1. GeSb2Se4 (R3m, No. 160), two-dimensional structure, 1 ML: HSE03 (remark: doubtful: the step to a band edge, which was taken from another method's bands, may not hold here) computed band gap 0.2 eV